{"compound": "tetragonal AuAlSe₂", "space_group": "P4₂/m", "method": "PET-OMAD-S (machine-learned potential)", "ΔHf [eV atom⁻¹]": -0.5}